Simulation summary

With r2SCAN+rVV10, we obtain for HfO2 (polar orthorhombic Pca2₁) doped with Cr on 6.25% of the cation sublattice and charge-balanced by vacancies on 1.56% of O sites (fully relaxed Hf30Cr2O63 supercell, one special quasi-random structure) (remark: not checked against measurements) an average ion-clamped dielectric constant ε∞ of 4.78.
With HSE06, we obtain for a substitutional fluorine impurity (F_O) in amorphous In-Ga-Zn-O of composition In:Ga:Zn = 1:2:1 (host O site (original neighbors: Ga 1.84 Å, Zn 1.92 Å, In 2.10 Å), Fermi level: CBM, references: 1/2 F2, 1/2 O2) (remark: a learned potential made the glass; not checked against measurements; one site in one model) an E_f (q = +1) of -0.50 eV and an E_f (q = -1) of 0.40 eV.
With rev-vdW-DF2, we obtain for the bond scission of adsorbed CHOH that gives HCO* and H* on molybdenum (111) a TS O···H distance (bond cleavage) of 1.33 Å, an imaginary frequency of the transition state (magnitude, rigid slab) of 1358 cm⁻¹, a Q_ads^TS (Bader, net) of -1.06 e and a ZPE difference between transition state and initial state of -0.20 eV.
With r2SCAN on HSE06 geometries, we obtain for a pair made of an O-site vacancy and C at the Si position in quartz (silicon dioxide) (space group #154) (charge +1, spin 1/2, about C1 symmetry, nucleus: O with 1 C at 1.28 Å and 1 Si at 1.71 Å, 3.62 Å from the atom with the most spin) (remark: this charge is never the stable one) a CQ(¹⁷O) of -8.99 MHz and a net spin within the atom's Voronoi cell of 0.016 electrons.
With transition-state theory on optB88-vdW//r2SCAN+rVV10 (no better than guessing on published processes), we obtain for the initial uptake of MoO2Br2 after the inhibitor (dimethylamino)trimethylsilane (100 Pa; a layer with a one-molecule gap in each cell wherever it stays) on bare Mo(110) surface versus an amorphous Si3N4 surface with 4.3 NH2 per nm² and 4.3 NH per nm² (gas-phase precursor at a pressure of 10 Pa) (remark: r2SCAN+rVV10 missed its lab check on sticking probabilities; first steps on ideal surfaces, not a film's selectivity; one patch of a glass that a learned potential made; the slab has a lower form; this approach missed its lab check on selectivity; uptake on Mo(110) may be too high) a log10[uptake rate on Mo(110) / uptake rate on Si3N4] at 250 °C of 0.0, a log10[uptake rate on Mo(110) / uptake rate on Si3N4] at 400 °C of 0.0 and a log10[uptake rate on Mo(110) / uptake rate on Si3N4] at 550 °C of 0.1.
Calculations on the gas-phase EI fragmentation pathway GaH(OH) + e⁻ → Ga(OH) + H⁺ + 2e⁻ with CCSD(T)//ωB97X-D3(BJ) (remark: not checked against measurements) yield a thermochemical threshold Eth(0 K) of 14.61 eV.
Calculations on the gas-phase dissociation SnFI → SnI + F with ωB97M-V//ωB97X-D3(BJ) (remark: not checked against measurements) yield a bond dissociation energy (BDE) at 0 K of 4.94 eV.
Calculations on a H interstitial in ZnInGaO4 (indium gallium zinc oxide) (space group #160) (ordered structure, +1 charge state) with r2SCAN (remark: rough, as an atom is too loosely held to be harmonic) yield an on-site spring constant k_min of hydrogen in the most compliant direction of 1.8 eV/Å², an on-site force constant of H along the intermediate principal axis of 1.8 eV/Å² and a H self-force constant along the stiffest principal axis of 48.1 eV/Å².
Calculations on rutile-type TiO2 with 1 C substituted for Ti per 8 formula units (stress-free, space group Cm, the ideal rutile cell's axes a ≤ b) with PBEsol (remark: the same calculation in r2SCAN+rVV10 missed its lab check; the cell is polar, so this may be a frozen ferroelectric's response; undoped rutile TiO2 comes out much too soft) yield a wavenumber of the soft transverse optical phonon polarised along a of 93 cm⁻¹, a soft TO mode frequency for E ∥ b of 130 cm⁻¹, a c-axis soft-mode frequency of 96 cm⁻¹, a soft-mode fraction of the ionic dielectric constant along a of 0.34, a relative contribution of the soft mode to the lattice dielectric constant along b of 0.26 and a ratio of the soft-mode dielectric strength to the ionic permittivity along c of 0.48.
Calculations on the band of the O-H stretch of OH bonded to two Al (the lower in wavenumber of 2 such; 7 modes per cell) on hydroxylated α-Al2O3(0001) slab bearing 15.3 bridging OH per square nanometer of surface (cell covering 1.4 square nanometres) with r2SCAN+rVV10 yield an average interatomic distance in the bonds that stretch of 0.961 Å and a Cartesian harmonic force constant k coupling the two atoms along their bond of 49.2 eV/Å².
With r2SCAN+rVV10, we obtain for the reaction O-H* + Ru(EtCp)2 → O-Ru(EtCp)* + EtCpH (Ru(EtCp)2 = bis(ethylcyclopentadienyl)ruthenium) at a full inhibitor layer of trimethoxy(propyl)silane (bound by Si(nPr)(OMe)3 + H* → SiC5H13O2* + CH4O; 2.5 per nm²), less one molecule per cell, on amorphous HfO2 with 6.7 OH per nm² (1.19 nm² cell) (remark: not checked against measurements; a surface atom is drawn up, over an unknown barrier; one patch of a glass that a learned potential made) an energy of the adsorbed products relative to the separated reactants of 1.64 eV.
With ωB97M-V//ωB97X-D3(BJ), we obtain for gaseous SnHEt2 (name: diethylhydridotin) a weight of Sn-centered 5p orbitals in the relaxed anion's excess-electron orbital of 59 %, a weight of Sn-centered 5s orbitals in the relaxed anion's excess-electron orbital of 19 %, a weight of C-centered 2p orbitals in the relaxed anion's excess-electron orbital of 12 %, a weight of H-centered 1s orbitals in the relaxed anion's excess-electron orbital of 6 % and a root-mean-square orbital radius r_rms of the excess electron (relaxed anion) of 2.0 Å.
Calculations on an Ir interstitial in 4H-silicon carbide (total magnetic moment 0 μB for q = +3 and 1 μB for q = +2) with HSE06 (remark: one charge is never the lowest (negative U); the carrier changes its orbital on the way; from an extrapolated curve; such barriers missed their lab check, and real ones can be far lower) yield a classical thermal barrier for electron capture from the 1D configuration-coordinate model, starting charge state +3 of 1.90 eV.
Calculations on the etch step (*N)2(*NH)SiF + HF(g) → (*N)(*NH)SiF2 + *NH (HF breaking the Si-N back bond (to *N)) on β-Si3N4(0001) with 6.0 OH and 6.0 NH per nm² (1.50 nm² cell) with r2SCAN+rVV10 (remark: this method missed its lab check on barriers; the saddle may be that of another motion; the surface is metastable, as it has a lower form) yield an activation energy from the adsorbed state of 1.19 eV, a barrier height relative to the separated reactants of 0.65 eV and a reverse barrier height of 0.56 eV.
With r2SCAN+rVV10, we obtain for the reaction H* + H* → H2(g) (recombinative desorption) at the two atoms of one dimer (Si-H and Si-H) on H-covered Si(001)-(2×1) having one Sn atom as the nearest non-bonded neighbour of the reaction site among equivalent top-layer sites (cell cross-section 2.36 nm² parallel to the surface) a ZPE contribution to the activation energy of -0.10 eV and a ZPE contribution to the reaction energy, taken to the separated products of -0.16 eV.
Calculations on an In atom (bonded to 6 O; 2.52 Å from the defect) at an O vacancy holding one H (charge -1; as H on metal; the missing O was bonded to 2 In and 2 Ga; nearest metals In at 1.5 Å, Zn at 1.7 Å, In at 2.3 Å, Ga at 2.8 Å and Ga at 3.7 Å) in amorphous 4:2:3 indium-gallium-zinc oxide with HSE06 on r2SCAN geometries (remark: such values missed their lab check, which had only other elements; a learned potential made the glass; metals trap two of the electrons, and in HSE06 such forms are almost never as stable as charge +1) yield a quadrupole coupling constant C_Q of ¹¹⁵In of -146 MHz.
With optB88-vdW//rev-vdW-DF2, we obtain for the reaction H2* → 2 H* on Ir(111) precovered with 2.5 (MeCp) per nm² (1.61 nm² of surface per periodic cell) (remark: not checked against measurements) a reaction energy with each species adsorbed separately of -0.69 eV.
With r2SCAN+rVV10//rev-vdW-DF2, we obtain for the reaction of surface-bound Mo(NH)F3 with one hydrogen adatom that leaves Mo(NH)F2 and HF adsorbed on the Mo/N-terminated (001) face of beta-phase Mo2N (remark: this method puts whole depositions too far uphill) a reaction energy with each species adsorbed separately of 2.01 eV.
With RPBE//rev-vdW-DF2, we obtain for the surface step CCHCHC(CH)CHC* + O* → CCHCHC(C)CHC* + OH* on the (0001) face of ruthenium (remark: not checked against measurements) a reaction energy with each species adsorbed separately of 0.48 eV.
Calculations on aqueous [TiF5(OH)]²⁻ (octahedral, singlet) with ωB97M-V/SMD//B3LYP-D4 with no outer waters yield an energy of the highest occupied molecular orbital of -10.530 eV, a LUMO level (possibly a diffuse orbital) of 0.939 eV, a continuum solvation energy of -870.4 kJ mol⁻¹ and a μ about the COM of 2.33 D.
Calculations on an isolated neutral Cr–Pd atom pair (most stable electronic state found) with scalar-relativistic r2SCAN yield an energy spacing of the two most stable electronic configurations identified at an interatomic distance of 0.7 Å of 0.98 eV, an energy spacing of the two most stable electronic configurations identified at an interatomic distance of 0.8 Å of 0.98 eV, an energy spacing of the two most stable electronic configurations identified at an interatomic distance of 0.9 Å of 0.88 eV, an energy spacing of the two most stable electronic configurations identified at an interatomic distance of 1 Å of 0.41 eV, an energy spacing of the two most stable electronic configurations identified at an interatomic distance of 1.1 Å of 0.08 eV and an energy spacing of the two most stable electronic configurations identified at an interatomic distance of 1.2 Å of 0.15 eV.
Calculations on hexafluoroacetylacetone (enol) adsorbed on bare α-MoO3(010) (0.77 intact molecules per nm²) with HSE06-D3//r2SCAN+rVV10 (remark: not checked against measurements) yield an adsorption energy (negative if bound) of -0.37 eV.
With optB88-vdW//rev-vdW-DF2, we obtain for W(CO)6/t-WSi2(112) (Si-terminated) (remark: the same calculation in rev-vdW-DF2 missed its lab check on binding energies) a harmonic Gibbs free energy of adsorption at 10 Pa and 200 °C of 0.58 eV, a harmonic Gibbs free energy of adsorption at 10 Pa and 300 °C of 0.88 eV and a harmonic Gibbs free energy of adsorption at 10 Pa and 400 °C of 1.17 eV.
Calculations on perovskite-structured PbTiO3 (coherent (001) layer, biaxial misfit strain um = 0%, Amm2 phase, pseudo-cubic axes ordered a ≤ b) with LDA (remark: not checked against measurements; the cell is polar, so this may be a frozen ferroelectric's response) yield a P_ion (formal charges) of 40.3 μC/cm².